Relaxed structures from a DFT study of Er on Zn's site in MgZnSe2 (P-4m2)

They can include metastable forms and reference structures, such as a clean host or a free molecule. Learned potentials proposed many of the starting structures, and made any amorphous part.

A periodic cell (ErMg12Se24Zn11, charge +1), relaxed in r2SCAN+rVV10:
48
Lattice="-4.0806 -8.1612 -5.8158 4.0806 -8.1612 5.8158 -8.1612 4.0806 5.8158" pbc="T T T"
Zn -6.228 -6.131 -2.895
Er -2.035 -6.126 -2.899
Se -2.078 -12.274 -1.546
Se -6.116 -8.15 -1.513
Se -6.087 -4.091 -1.546
Se -2.038 -8.341 -1.393
Se -2.039 -3.906 -1.402
Mg -8.133 -4.132 -0.062
Mg -8.158 -8.16 0.007
Mg -4.137 -8.191 0.078
Mg -4.133 -4.047 0.075
Se -0.168 -14.284 1.403
Se -7.975 -2.035 1.412
Se -0.007 -10.251 1.532
Se -8.147 -6.114 1.526
Se -4.075 -6.115 1.529
Se -0.004 -6.119 1.503
Se -4.038 -2.001 1.547
Se 0.012 -1.994 1.548
Se -4.097 -10.236 1.552
Zn -6.139 -10.213 2.912
Zn -2.053 -10.2 2.905
Zn -10.186 -6.208 2.871
Zn -6.108 -6.123 2.911
Zn -2.027 -6.105 2.896
Zn -2.016 -2.037 2.937
Zn -6.014 -2.03 2.968
Se -6.125 -12.245 4.297
Se -6.118 -8.166 4.283
Se -2.017 -8.151 4.254
Se 2.004 -8.134 4.267
Se -6.119 -4.085 4.294
Se -2.045 -4.08 4.287
Se -6.126 0.015 4.308
Mg -8.189 -8.121 5.731
Mg -4.049 -8.104 5.747
Mg -0.014 -8.15 5.812
Mg -4.075 -4.076 5.816
Mg -0.019 -4.081 5.814
Mg -8.099 -4.116 5.881
Mg -8.107 0.04 5.887
Se -4.093 -6.122 7.335
Se -0.055 -6.118 7.332
Se -4.079 -2.04 7.334
Zn -2.067 -6.119 8.729
Zn -6.13 -6.038 8.681
Zn -6.121 -2.042 8.689
Mg -4.115 -4.128 11.557

A periodic cell (ErMg12Se24Zn11, charge -1), relaxed in r2SCAN+rVV10:
48
Lattice="-4.0806 -8.1612 -5.8158 4.0806 -8.1612 5.8158 -8.1612 4.0806 5.8158" pbc="T T T"
Zn -6.107 -6.133 -2.918
Se -1.966 -12.264 -1.522
Se -6.056 -8.174 -1.549
Se -6.039 -4.092 -1.549
Se -2.111 -8.475 -1.421
Se -2.154 -3.784 -1.401
Mg -8.133 -4.165 -0.127
Mg -4.017 -12.234 -0.022
Mg -8.093 -8.161 -0.026
Mg -4.124 -8.209 0.079
Mg -4.147 -3.913 0.186
Se -8.043 -2.076 1.258
Se 0.012 -10.106 1.444
Se 0.023 -2.14 1.443
Se -0.017 -14.287 1.456
Se -8.094 -6.122 1.506
Se -3.99 -6.113 1.498
Se -4.054 -10.244 1.573
Se 0.044 -6.107 1.616
Se -4.19 -1.974 1.727
Zn -10.194 -6.268 2.784
Zn -2.043 -2.045 2.79
Zn -6.118 -10.222 2.908
Zn -1.967 -10.191 2.902
Zn -6.041 -6.145 2.881
Zn -1.984 -6.1 2.963
Er -9.99 -2.041 3.104
Zn -7.24 -2.04 3.79
Se -6.132 -12.252 4.258
Se -6.093 -8.178 4.254
Se -1.949 -8.161 4.3
Se 2.064 -8.131 4.314
Se -5.995 -4.197 4.301
Se -1.977 -4.042 4.3
Se -6.009 0.11 4.294
Mg -4.031 -8.126 5.726
Mg -8.109 -3.905 5.695
Mg -8.126 -0.156 5.686
Mg -8.102 -8.112 5.81
Mg -4.01 -4.104 5.818
Mg -8.137 4.019 5.809
Mg 0.057 -8.265 5.904
Se -4.057 -6.15 7.334
Se 0.048 -6.112 7.298
Se -4.055 -2.044 7.319
Zn -6.14 -5.983 8.646
Zn -1.992 -6.11 8.681
Zn -6.068 -2.044 8.752

A periodic cell (ErMg12Se24Zn11, atomic moments summing to 0.5 μB), relaxed in r2SCAN+rVV10 with forces of up to 0.16 eV/Å left:
48
Lattice="-4.0806 -8.1612 -5.8158 4.0806 -8.1612 5.8158 -8.1612 4.0806 5.8158" pbc="T T T"
Mg -4.066 -8.206 -5.76
Zn -6.137 -6.147 -2.928
Se -6.079 -4.096 -1.585
Se -2.009 -12.278 -1.465
Se -6.128 -8.172 -1.531
Se -2.137 -8.469 -1.439
Se -2.135 -3.774 -1.439
Mg -0.046 -4.273 -0.067
Mg -8.121 -4.172 -0.105
Mg -4.079 -12.243 0.012
Mg 0.02 -12.214 0.053
Mg -4.154 -8.205 0.065
Mg -4.152 -4.034 0.073
Se -7.891 -2.057 1.297
Se -0.016 -10.085 1.449
Se -8.149 -6.132 1.521
Se -4.056 -6.122 1.526
Se 0.011 -2.161 1.467
Se 0.038 -14.294 1.568
Se -4.098 -10.233 1.575
Se -4.037 -2.013 1.587
Se 0.042 -6.115 1.664
Zn 1.972 -10.022 2.85
Zn -10.227 -6.293 2.842
Zn -6.134 -10.212 2.935
Zn -2.012 -10.186 2.879
Zn -6.104 -6.138 2.908
Zn -2.025 -6.094 2.944
Zn -1.969 -2.059 2.91
Zn 2.09 -6.119 2.984
Zn -6.051 -2.04 2.98
Er -9.842 -2.043 3.142
Se -6.142 -12.249 4.306
Se -6.13 -8.166 4.3
Se -2.001 -8.154 4.268
Se -6.108 -4.108 4.286
Se -2.044 -4.067 4.324
Se -6.122 0.019 4.291
Se 2.066 -8.119 4.356
Mg -4.045 -8.088 5.737
Mg -8.204 -3.877 5.74
Mg 0 -8.168 5.837
Mg -4.088 -4.079 5.833
Mg -4.087 -0.013 5.813
Se -0.019 -6.123 7.347
Se -4.103 -6.122 7.353
Se -4.079 -2.04 7.356
Zn -2.054 -6.114 8.73

A periodic cell (ErMg24Se48Zn23, charge +1), relaxed in r2SCAN+rVV10:
96
Lattice="0 8.1612 11.6317 8.1612 -12.2419 0 8.1612 12.2419 0" pbc="T T T"
Mg 8.175 -0.011 0.004
Mg 12.228 -0.011 0.001
Se 7.986 -10.199 1.396
Se 4.256 2.046 1.402
Se 8.164 -6.126 1.522
Se 4.083 -2.043 1.529
Se 8.16 -2.046 1.527
Se 12.247 -2.045 1.526
Se 8.199 2.04 1.511
Se 12.21 2.04 1.511
Se 4.082 6.119 1.524
Se 8.161 6.117 1.521
Se 12.245 6.117 1.519
Se 8.164 10.199 1.528
Zn 6.116 -6.118 2.897
Zn 10.202 -5.993 2.874
Zn 6.13 -2.051 2.907
Zn 10.204 -2.015 2.894
Er 2.035 2.041 2.921
Zn 6.238 2.042 2.941
Zn 10.204 2.036 2.922
Zn 14.172 2.041 2.94
Zn 6.129 6.126 2.899
Zn 10.203 6.085 2.89
Zn 10.204 10.071 2.878
Zn 6.117 10.193 2.905
Se 6.122 -4.088 4.283
Se 10.203 -4.028 4.301
Se 6.121 -0.003 4.289
Se 10.204 0.003 4.292
Se 14.287 -0.002 4.288
Se 6.121 4.083 4.288
Se 10.204 4.068 4.287
Se 14.286 4.083 4.287
Se 10.203 8.1 4.294
Se 6.122 8.157 4.282
Se 2.042 4.272 4.411
Se 10.202 12.051 4.412
Mg 8.154 -4.071 5.815
Mg 8.171 -0.001 5.82
Mg 12.237 -0.001 5.819
Mg 8.173 4.077 5.816
Mg 12.234 4.074 5.814
Mg 8.156 8.14 5.811
Mg 12.248 8.137 5.811
Mg 4.09 8.173 5.814
Mg 4.143 -0.038 5.889
Mg 4.143 4.128 5.889
Mg 16.262 4.127 5.886
Mg 8.1 12.203 5.889
Se 8.16 -2.039 7.342
Se 4.067 2.046 7.329
Se 8.16 2.038 7.336
Se 12.247 2.037 7.337
Se 8.168 6.109 7.337
Se 12.237 6.105 7.337
Se 4.086 10.204 7.344
Se 8.176 14.288 7.329
Se 8.154 -6.084 7.376
Se 4.092 6.162 7.375
Se 8.159 10.16 7.36
Se 12.244 10.159 7.358
Zn 6.124 -2.052 8.718
Zn 10.203 -2.038 8.705
Zn 10.204 2.046 8.71
Zn 6.116 2.054 8.702
Zn 2.042 6.123 8.739
Zn 6.145 6.114 8.729
Zn 10.202 6.109 8.721
Zn 14.26 6.111 8.725
Zn 6.119 10.19 8.725
Zn 10.201 10.187 8.736
Zn 6.128 14.295 8.705
Zn 10.202 14.285 8.735
Se 6.086 0.008 10.066
Se 10.204 -0.001 10.097
Se 2.041 4.083 10.11
Se 6.122 4.075 10.104
Se 10.203 4.071 10.106
Se 14.285 4.075 10.105
Se 10.202 8.146 10.104
Se 2.042 8.175 10.109
Se 6.154 8.151 10.097
Se 14.249 8.151 10.09
Se 10.202 12.239 10.094
Se 6.157 12.252 10.071
Mg 8.125 0.062 11.546
Mg 4.085 4.072 11.626
Mg 8.162 4.085 11.624
Mg 12.242 4.085 11.624
Mg 4.113 8.099 11.567
Mg 16.288 8.096 11.561
Mg 8.171 12.247 11.624
Mg 12.233 12.246 11.622
Mg 4.116 12.307 11.551
Mg 8.159 16.314 11.627

A periodic cell (ErMg24Se48Zn23, charge -1), relaxed in r2SCAN+rVV10:
96
Lattice="0 8.1612 11.6317 8.1612 -12.2419 0 8.1612 12.2419 0" pbc="T T T"
Mg 12.229 -4.061 0.002
Mg 12.21 0.026 0.008
Mg 8.144 0.1 0.069
Mg 8.147 3.986 0.081
Se 4.191 2.048 1.285
Se 8.103 -10.191 1.504
Se 8.143 -6.09 1.494
Se 4.068 -2.058 1.523
Se 8.17 -2.024 1.503
Se 12.224 -2.017 1.52
Se 12.215 2.058 1.521
Se 4.066 6.148 1.529
Se 8.159 6.13 1.485
Se 12.231 6.116 1.509
Se 8.126 10.205 1.492
Se 8.036 2.04 1.625
Zn 10.102 2.054 2.809
Zn 10.166 10.034 2.843
Zn 6.107 -6.128 2.89
Zn 10.166 -5.934 2.87
Zn 6.138 -2.076 2.897
Zn 10.182 -1.953 2.917
Zn 14.224 2.053 2.9
Zn 10.178 6.063 2.889
Zn 6.142 6.177 2.897
Zn 6.1 10.236 2.899
Er 2.239 2.044 3.122
Zn 4.979 2.047 3.826
Se 6.104 -4.115 4.283
Se 10.192 -3.972 4.312
Se 6.192 -0.132 4.321
Se 14.262 0.024 4.293
Se 10.216 0.057 4.295
Se 10.218 4.056 4.277
Se 14.258 4.084 4.285
Se 6.194 4.228 4.314
Se 10.191 8.077 4.292
Se 6.106 8.219 4.285
Se 1.926 4.402 4.419
Se 10.086 11.934 4.412
Mg 4.088 0.149 5.734
Mg 4.093 3.942 5.731
Mg 8.135 -4.046 5.816
Mg 8.183 0.003 5.823
Mg 12.228 0.002 5.825
Mg 8.19 4.106 5.81
Mg 12.222 4.108 5.816
Mg 4.079 8.138 5.832
Mg 8.144 8.161 5.811
Mg 12.232 8.215 5.823
Mg 16.216 4.158 5.899
Mg 8.062 12.186 5.908
Se 8.143 2.058 7.337
Se 12.241 2.058 7.332
Se 4.064 6.06 7.3
Se 8.166 6.132 7.349
Se 12.217 6.155 7.338
Se 12.218 10.281 7.312
Se 8.18 14.298 7.329
Se 8.115 -6.053 7.388
Se 8.155 -2.029 7.365
Se 4.075 10.198 7.35
Se 8.131 10.156 7.398
Se 4.061 2.046 7.461
Zn 6.076 -2.016 8.694
Zn 10.197 -2.039 8.726
Zn 10.186 2.063 8.698
Zn 2.05 6.127 8.693
Zn 6.094 6.12 8.679
Zn 10.184 6.16 8.742
Zn 14.23 6.163 8.746
Zn 10.216 10.207 8.734
Zn 6.126 14.295 8.702
Zn 6.123 2.052 8.758
Zn 6.089 10.186 8.773
Zn 10.189 14.279 8.796
Se 6.12 0.001 10.113
Se 10.191 0.027 10.08
Se 2.018 4.114 10.116
Se 6.118 4.106 10.109
Se 10.204 4.093 10.093
Se 14.255 4.093 10.09
Se 6.137 8.124 10.098
Se 2.018 8.154 10.091
Se 10.174 8.178 10.128
Se 14.241 8.198 10.109
Se 10.163 12.231 10.136
Se 6.158 12.275 10.084
Mg 8.162 0.016 11.613
Mg 4.072 4.074 11.618
Mg 8.161 4.119 11.608
Mg 4.081 8.103 11.565
Mg 16.294 8.171 11.6
Mg 12.227 12.241 11.616
Mg 4.097 12.313 11.557
Mg 8.132 16.324 11.608

A periodic cell (ErMg24Se48Zn23, atomic moments summing to 0.5 μB), relaxed in r2SCAN+rVV10:
96
Lattice="0 8.1612 11.6317 8.1612 -12.2419 0 8.1612 12.2419 0" pbc="T T T"
Mg 8.188 -8.173 0.025
Mg 0.011 0.007 0
Mg 8.166 4.069 0
Se 4.322 2.042 1.319
Se 8.143 -6.087 1.485
Se 4.075 -2.063 1.518
Se 8.176 -2.021 1.51
Se 12.245 -2.028 1.515
Se 8.22 2.033 1.518
Se 12.255 2.041 1.52
Se 4.075 6.142 1.518
Se 8.163 6.113 1.512
Se 12.245 6.107 1.51
Se 8.132 10.178 1.489
Se 8.21 -10.208 1.582
Zn 10.166 -5.916 2.847
Zn 10.165 10.006 2.838
Zn 6.118 -6.116 2.892
Zn 6.138 -2.059 2.889
Zn 10.207 -1.969 2.895
Zn 6.217 2.034 2.946
Zn 10.238 2.038 2.913
Zn 14.273 2.039 2.908
Zn 6.13 6.132 2.9
Zn 10.207 6.053 2.892
Zn 6.116 10.202 2.906
Er 2.367 2.035 3.168
Se 6.128 -4.086 4.279
Se 10.212 -3.973 4.304
Se 6.133 -0.024 4.274
Se 10.201 0.025 4.308
Se 14.268 0 4.291
Se 6.131 4.094 4.273
Se 10.205 4.054 4.3
Se 14.277 4.085 4.278
Se 10.213 8.058 4.294
Se 6.12 8.167 4.284
Se 1.972 4.408 4.379
Se 10.132 11.915 4.386
Mg 8.162 -4.064 5.813
Mg 8.152 -0.002 5.825
Mg 12.237 -0.009 5.826
Mg 4.061 0.176 5.765
Mg 4.058 3.901 5.763
Mg 8.157 4.069 5.813
Mg 12.245 4.097 5.816
Mg 4.09 8.125 5.827
Mg 8.165 8.148 5.801
Mg 12.255 8.205 5.817
Mg 16.258 4.145 5.867
Mg 8.094 12.19 5.874
Se 8.166 -2.035 7.349
Se 12.255 2.047 7.33
Se 4.093 6.034 7.28
Se 8.178 6.107 7.321
Se 12.257 6.145 7.331
Se 4.089 10.183 7.342
Se 12.262 10.287 7.285
Se 8.201 14.293 7.309
Se 8.161 -6.073 7.377
Se 8.157 2.037 7.353
Se 8.166 10.154 7.367
Se 4.117 2.04 7.479
Zn 6.104 -2.025 8.698
Zn 10.209 -2.043 8.719
Zn 10.208 2.05 8.704
Zn 2.082 6.108 8.692
Zn 6.117 6.091 8.658
Zn 10.216 6.131 8.704
Zn 14.279 6.155 8.742
Zn 6.121 10.182 8.731
Zn 10.249 10.211 8.692
Zn 6.149 14.299 8.683
Zn 6.161 2.03 8.806
Zn 10.207 14.286 8.764
Se 6.156 -0.03 10.141
Se 10.205 0.006 10.096
Se 2.035 4.097 10.114
Se 6.137 4.105 10.114
Se 10.22 4.087 10.087
Se 14.281 4.085 10.079
Se 6.156 8.118 10.06
Se 2.045 8.151 10.093
Se 10.226 8.169 10.083
Se 14.293 8.19 10.112
Se 10.202 12.229 10.108
Se 6.166 12.262 10.056
Mg 4.119 8.076 11.549
Mg 4.122 12.326 11.542
Mg 4.088 4.065 11.615
Mg 8.18 4.116 11.605
Mg 12.253 4.094 11.617
Mg 8.181 8.169 11.603
Mg 12.249 8.169 11.624
Mg 12.248 12.235 11.618
Mg 8.145 16.304 11.608

A periodic cell (ErMg12Se24Zn11, charge +1), relaxed in HSE06:
48
Lattice="-4.0806 -8.1612 -5.8158 4.0806 -8.1612 5.8158 -8.1612 4.0806 5.8158" pbc="T T T"
Zn -6.228 -6.131 -2.893
Er -2.036 -6.127 -2.899
Se -2.079 -12.274 -1.541
Se -6.115 -8.15 -1.508
Se -6.086 -4.09 -1.54
Se -2.039 -8.341 -1.388
Se -2.039 -3.906 -1.396
Mg -8.131 -4.133 -0.063
Mg -8.157 -8.16 0.006
Mg -4.138 -8.191 0.079
Mg -4.133 -4.047 0.075
Se -0.17 -14.284 1.398
Se -7.975 -2.036 1.406
Se -0.009 -10.251 1.527
Se -4.096 -10.236 1.547
Se -8.147 -6.114 1.521
Se -4.074 -6.116 1.524
Se -0.005 -6.119 1.498
Se -4.037 -2.001 1.542
Se 0.011 -1.994 1.543
Zn -6.138 -10.212 2.911
Zn -2.053 -10.2 2.907
Zn -10.186 -6.208 2.871
Zn -6.108 -6.123 2.909
Zn -2.028 -6.105 2.898
Zn -2.017 -2.037 2.939
Zn -6.014 -2.029 2.967
Se -6.124 -12.244 4.301
Se -6.117 -8.165 4.288
Se -2.017 -8.151 4.26
Se 2.004 -8.134 4.272
Se -6.119 -4.084 4.299
Se -2.045 -4.08 4.293
Se -6.125 0.016 4.313
Mg -8.189 -8.121 5.731
Mg -4.047 -8.104 5.747
Mg -0.015 -8.151 5.813
Mg -4.074 -4.076 5.815
Mg -0.02 -4.081 5.814
Mg -8.099 -4.116 5.881
Mg -8.107 0.04 5.887
Se -4.094 -6.122 7.33
Se -0.054 -6.119 7.326
Se -4.08 -2.04 7.328
Zn -2.066 -6.118 8.728
Zn -6.131 -6.038 8.681
Zn -6.122 -2.042 8.689
Mg -4.114 -4.128 11.557

A periodic cell (ErMg12Se24Zn11, net moment 1 μB), relaxed in HSE06 with forces of up to 0.16 eV/Å left:
48
Lattice="-4.0806 -8.1612 -5.8158 4.0806 -8.1612 5.8158 -8.1612 4.0806 5.8158" pbc="T T T"
Mg -4.063 -8.203 -5.754
Zn -6.118 -6.147 -2.929
Se -6.082 -4.091 -1.58
Se -2.003 -12.276 -1.45
Se -6.123 -8.174 -1.526
Se -2.144 -8.473 -1.432
Se -2.141 -3.775 -1.433
Mg -0.046 -4.279 -0.066
Mg -8.126 -4.172 -0.104
Mg -4.075 -12.244 0.016
Mg 0.027 -12.217 0.06
Mg -4.16 -8.208 0.074
Mg -4.158 -4.035 0.076
Se -7.894 -2.058 1.295
Se -0.009 -10.086 1.438
Se -8.146 -6.131 1.515
Se -4.054 -6.123 1.521
Se 0.011 -2.159 1.457
Se 0.042 -14.293 1.554
Se -4.102 -10.235 1.576
Se -4.04 -2.01 1.571
Se 0.047 -6.115 1.663
Zn 1.976 -10.023 2.842
Zn -10.228 -6.3 2.836
Zn -6.141 -10.216 2.937
Zn -2.005 -10.183 2.873
Zn -6.103 -6.137 2.909
Zn -2.023 -6.097 2.945
Zn -1.971 -2.06 2.902
Zn 2.093 -6.118 2.992
Zn -6.048 -2.037 2.982
Er -9.886 -2.041 3.118
Se -6.144 -12.253 4.313
Se -6.131 -8.167 4.304
Se -2.006 -8.157 4.281
Se -6.11 -4.107 4.294
Se -2.042 -4.067 4.331
Se -6.126 0.023 4.301
Se 2.071 -8.125 4.363
Mg -4.052 -8.088 5.741
Mg -8.203 -3.871 5.74
Mg 0.004 -8.162 5.837
Mg -4.087 -4.077 5.834
Mg -4.084 -0.012 5.811
Se -4.098 -6.12 7.345
Se -0.008 -6.12 7.348
Se -4.083 -2.037 7.349
Zn -2.051 -6.113 8.726

A periodic cell (ErMg12Se24Zn11, charge -1), relaxed in HSE06:
48
Lattice="-4.0806 -8.1612 -5.8158 4.0806 -8.1612 5.8158 -8.1612 4.0806 5.8158" pbc="T T T"
Zn -6.11 -6.134 -2.92
Se -6.046 -4.095 -1.553
Se -1.97 -12.268 -1.52
Se -6.055 -8.17 -1.543
Se -2.119 -8.485 -1.417
Se -2.161 -3.772 -1.392
Mg -8.13 -4.159 -0.123
Mg -4.015 -12.232 -0.019
Mg -8.087 -8.166 -0.02
Mg -4.126 -8.213 0.081
Mg -4.155 -3.923 0.182
Se -8.044 -2.073 1.251
Se -0.03 -14.288 1.437
Se 0.014 -10.105 1.446
Se 0.021 -2.139 1.444
Se -8.101 -6.123 1.499
Se -3.998 -6.119 1.5
Se -4.057 -10.244 1.575
Se 0.048 -6.107 1.617
Se -4.169 -1.973 1.701
Zn -10.198 -6.272 2.787
Zn -2.043 -2.047 2.799
Zn -6.116 -10.221 2.913
Zn -1.968 -10.191 2.902
Zn -6.051 -6.139 2.88
Zn -1.984 -6.098 2.959
Er -9.996 -2.041 3.115
Zn -7.192 -2.04 3.769
Se -6.126 -12.257 4.257
Se -6.091 -8.173 4.256
Se -1.953 -8.157 4.294
Se 2.062 -8.132 4.317
Se -5.988 -4.207 4.319
Se -1.971 -4.047 4.305
Se -6 0.119 4.315
Mg -4.028 -8.129 5.727
Mg -8.114 -3.905 5.691
Mg -8.13 -0.157 5.682
Mg -8.103 -8.104 5.805
Mg -4.002 -4.098 5.82
Mg -8.136 4.012 5.802
Mg 0.05 -8.251 5.899
Se -4.059 -6.147 7.327
Se 0.041 -6.107 7.302
Se -4.053 -2.044 7.323
Zn -6.139 -5.981 8.647
Zn -1.999 -6.118 8.681
Zn -6.068 -2.047 8.753

A periodic cell (ErMg12Se24Zn11, net moment 1 μB), relaxed in HSE06 with forces of up to 0.16 eV/Å left:
48
Lattice="-4.0806 -8.1612 -5.8158 4.0806 -8.1612 5.8158 -8.1612 4.0806 5.8158" pbc="T T T"
Zn -6.335 -6.051 -2.817
Se -2.078 -12.266 -1.579
Se -2.081 -4.104 -1.55
Se -6.113 -8.144 -1.526
Se -6.259 -4.06 -1.419
Se -2.03 -8.393 -1.326
Mg -8.148 -8.121 0.006
Mg -4.131 -4.069 -0.018
Mg -0.04 -4.054 -0.021
Mg -12.087 -4.007 0.048
Mg -4.143 -8.178 0.08
Mg -8.408 -4.017 0.092
Se -0.341 -14.165 1.44
Se -7.855 -1.927 1.44
Se -4.097 -10.232 1.533
Se -8.115 -6.105 1.54
Se -4.066 -6.1 1.52
Se 0.024 -6.096 1.493
Se -3.992 -2.039 1.511
Se 0.005 -2.019 1.496
Se -0.014 -10.225 1.567
Er -10.209 -2.339 2.661
Zn -10.191 -6.169 2.83
Zn -6.155 -10.208 2.868
Zn -2.071 -10.241 2.938
Zn 2.024 -10.18 2.938
Zn -6.088 -6.115 2.921
Zn -2.006 -6.101 2.875
Zn -1.985 -2.037 2.909
Zn -5.937 -1.981 2.972
Se -6.154 -12.276 4.151
Se -1.983 -8.141 4.237
Se -6.123 -8.181 4.293
Se 2.123 -8.173 4.323
Se -6.107 -4.061 4.293
Se -2.033 -4.078 4.287
Se -6.121 0.044 4.325
Mg -8.215 -8.074 5.736
Mg -4.024 -8.097 5.72
Mg 0.048 -8.177 5.783
Mg -4.063 -4.065 5.81
Mg 0.002 -4.094 5.807
Mg -8.081 -4.103 5.896
Se -4.155 -6.123 7.289
Se -0.085 -6.15 7.296
Se -4.101 -2.015 7.301
Zn -2.122 -6.158 8.643
Zn -6.114 -2.087 8.727

A periodic cell (ErMg12Se24Zn11, charge +1), relaxed in DD-RSH-CAM:
48
Lattice="-4.0806 -8.1612 -5.8158 4.0806 -8.1612 5.8158 -8.1612 4.0806 5.8158" pbc="T T T"
Zn -6.228 -6.131 -2.893
Er -2.036 -6.127 -2.899
Se -2.078 -12.275 -1.529
Se -6.115 -8.15 -1.495
Se -6.086 -4.09 -1.528
Se -2.038 -8.341 -1.376
Se -2.038 -3.907 -1.384
Mg -8.132 -4.133 -0.063
Mg -8.157 -8.16 0.006
Mg -4.137 -8.191 0.079
Mg -4.133 -4.047 0.075
Se -0.169 -14.284 1.386
Se -7.976 -2.036 1.394
Se -0.009 -10.251 1.515
Se -4.097 -10.236 1.535
Se -8.147 -6.114 1.508
Se -4.074 -6.116 1.512
Se -0.005 -6.119 1.486
Se -4.038 -2.001 1.53
Se 0.011 -1.994 1.53
Zn -6.139 -10.212 2.911
Zn -2.053 -10.2 2.907
Zn -10.186 -6.209 2.871
Zn -6.109 -6.122 2.91
Zn -2.028 -6.105 2.898
Zn -2.017 -2.037 2.939
Zn -6.014 -2.028 2.967
Se -6.124 -12.244 4.314
Se -6.118 -8.165 4.3
Se -2.017 -8.151 4.272
Se 2.004 -8.134 4.284
Se -6.119 -4.084 4.311
Se -2.045 -4.08 4.305
Se -6.125 0.016 4.325
Mg -8.189 -8.121 5.731
Mg -4.048 -8.104 5.747
Mg -0.014 -8.151 5.813
Mg -4.075 -4.076 5.815
Mg -0.019 -4.082 5.815
Mg -8.099 -4.116 5.881
Mg -8.107 0.04 5.887
Se -4.094 -6.122 7.317
Se -0.055 -6.119 7.314
Se -4.08 -2.04 7.316
Zn -2.067 -6.117 8.728
Zn -6.131 -6.038 8.681
Zn -6.122 -2.042 8.689
Mg -4.114 -4.128 11.557

A periodic cell (ErMg12Se24Zn11, charge -1), relaxed in DD-RSH-CAM with forces of up to 0.17 eV/Å left:
48
Lattice="-4.0806 -8.1612 -5.8158 4.0806 -8.1612 5.8158 -8.1612 4.0806 5.8158" pbc="T T T"
Zn -6.11 -6.135 -2.921
Se -1.97 -12.266 -1.504
Se -6.053 -8.17 -1.53
Se -6.048 -4.096 -1.54
Se -2.123 -8.48 -1.409
Se -2.168 -3.775 -1.381
Mg -8.13 -4.154 -0.12
Mg -4.014 -12.231 -0.018
Mg -8.079 -8.166 -0.017
Mg -4.125 -8.215 0.081
Mg -4.161 -3.921 0.183
Se -8.055 -2.073 1.248
Se -0.032 -14.288 1.418
Se 0.014 -10.103 1.43
Se 0.017 -2.141 1.43
Se -8.103 -6.12 1.486
Se -3.998 -6.118 1.483
Se -4.057 -10.244 1.564
Se 0.051 -6.107 1.605
Se -4.185 -1.973 1.695
Zn -10.201 -6.27 2.787
Zn -2.049 -2.047 2.802
Zn -6.116 -10.221 2.915
Zn -1.967 -10.191 2.903
Zn -6.051 -6.139 2.876
Zn -1.985 -6.098 2.958
Er -10.015 -2.04 3.114
Zn -7.143 -2.04 3.746
Se -6.125 -12.26 4.271
Se -6.09 -8.171 4.27
Se -1.955 -8.156 4.306
Se 2.06 -8.134 4.335
Se -5.979 -4.215 4.34
Se -1.968 -4.047 4.319
Se -5.991 0.128 4.336
Mg -4.028 -8.133 5.73
Mg -8.116 -3.903 5.685
Mg -8.133 -0.159 5.676
Mg -8.103 -8.102 5.805
Mg -3.995 -4.097 5.824
Mg -8.136 4.01 5.801
Mg 0.045 -8.252 5.901
Se -4.06 -6.15 7.313
Se 0.041 -6.107 7.286
Se -4.052 -2.044 7.311
Zn -6.141 -5.982 8.648
Zn -1.998 -6.118 8.677
Zn -6.066 -2.048 8.757

A periodic cell (ErMg12Se24Zn11, net moment 1 μB), relaxed in DD-RSH-CAM with forces of up to 0.18 eV/Å left:
48
Lattice="-4.0806 -8.1612 -5.8158 4.0806 -8.1612 5.8158 -8.1612 4.0806 5.8158" pbc="T T T"
Zn -6.332 -6.046 -2.823
Se -2.073 -12.261 -1.556
Se -6.118 -8.143 -1.515
Se -2.079 -4.113 -1.534
Se -6.272 -4.059 -1.398
Se -2.028 -8.384 -1.311
Mg -0.049 -12.153 -0.068
Mg -8.155 -8.118 0
Mg -4.145 -4.077 -0.018
Mg -0.027 -4.063 -0.018
Mg -4.148 -8.181 0.076
Mg -12.064 -4.011 0.063
Mg -8.428 -4.022 0.099
Se -0.33 -14.167 1.433
Se -7.869 -1.923 1.418
Se -4.094 -10.231 1.518
Se -8.12 -6.107 1.525
Se -4.066 -6.105 1.506
Se 0.032 -6.097 1.489
Se -3.992 -2.043 1.488
Se 0.002 -2.029 1.483
Se -0.01 -10.223 1.563
Er -10.206 -2.334 2.669
Zn -10.195 -6.17 2.832
Zn -6.156 -10.199 2.86
Zn -2.073 -10.243 2.944
Zn 2.034 -10.181 2.943
Zn -6.091 -6.115 2.92
Zn -2.004 -6.097 2.875
Zn -1.991 -2.037 2.909
Zn -5.947 -1.989 2.958
Se -6.154 -12.273 4.151
Se -1.977 -8.14 4.249
Se -6.125 -8.179 4.307
Se 2.142 -8.175 4.347
Se -6.114 -4.061 4.304
Se -2.035 -4.075 4.303
Se -6.122 0.042 4.329
Mg -4.022 -8.092 5.71
Mg 0.057 -8.177 5.778
Mg -4.069 -4.059 5.806
Mg 0 -4.092 5.806
Mg -8.079 -4.104 5.906
Se -4.16 -6.119 7.268
Se -0.085 -6.15 7.277
Se -4.104 -2.011 7.282
Zn -2.124 -6.163 8.631
Zn -6.104 -2.087 8.738
